First-principles data

## Bi$_3$Cd$_4$Rb (P4/mmm, tetragonal)
DFT (PBEsol) results
near-Fermi-level density of states (DOS, window half-width ≈ 0.2 eV): 0.217 states/eV per atom

## B2 AlPd (Pm$\bar{3}$m, cubic), with the lattice vectors of PdGa
HSE06 hybrid DFT results
computed bandgap energy: 0.00 eV

## W$_3$NbS$_5$Te$_3$ (P3m1, trigonal)
TM results
remark: doubtful: it includes the strain energy of another functional's geometry
E$_{form}$: -0.64 eV per atom

## ZrCuP$_2$ (P4/nmm, tetragonal), P = 6 GPa
r²SCAN+D3(BJ)-ATM results
average volume per atom: 14.3 Å3/atom

## SnAuAg (F$\bar{4}$3m, cubic)
SCAN results
average volume per atom: 21.8 Å3/atom

## RuNbO$_4$ (Cmmm, orthorhombic)
r2SCAN meta-GGA results
average volume per atom: 11.2 Å3/atom

## RuMnCaGe$_2$ (I$\bar{4}$m2, tetragonal), 120° spin-spiral state
DFT (PBEsol) results
near-Fermi-level density of states (DOS, window half-width ≈ 0.4 eV): 0.670 states/eV per atom
highest spin magnetic moment among all atomic sites: 2.625 μB
energy relative to the ferromagnetically initialized state: 153.8 meV per Mn atom

## Zn$_6$STe$_5$ (P3m1, trigonal)
r2SCAN meta-GGA results
conduction-band effective mass: 0.19 m₀

## C4H5NO4Se (P-1), +2.4% uniaxial strain along [010], other dimensions held
rVV10 results
computed bandgap energy: 2.48 eV

## TaW$_5$ (P4/mmm, tetragonal)
SG4 results
average volume per atom: 16.0 Å3/atom

## ordered RbMg$_{0.5}$Hg$_{0.5}$F$_3$ (Fm$\bar{3}$m, cubic)
DFT (PBEsol) results
conduction-band effective mass: 0.56 m₀

## Nd2MnReSn2 (P-4m2)
MVS results
remark: doubtful
net magnetization: 1.65 μ_B/atom

## Ag2S3 (Immm)
DFT (PBEsol) results
near-Fermi-level density of states (DOS, window half-width ≈ 0.2 eV): 0.418 states/eV per atom

## C$_6$H$_4$Br$_2$O$_2$Se (Pc, monoclinic), P = 2 GPa
rVV10 results
remark: doubtful: two programs disagree under rVV10
directionally averaged hole effective mass (harmonic mean): 4.119 m₀

## NaGe$_6$ (Cmcm, orthorhombic)
HSE06 hybrid DFT results
average volume per atom: 22.4 Å3/atom

## VGe$_2$ (P6$_2$22, hexagonal), (0001) biaxial strain, ε = -1%
optB86b-vdW results
remark: doubtful: the average over energy may be far from the value at the Fermi level itself, and can even change the other way
near-Fermi-level density of states (DOS, window half-width ≈ 0.2 eV): 0.638 states/eV per atom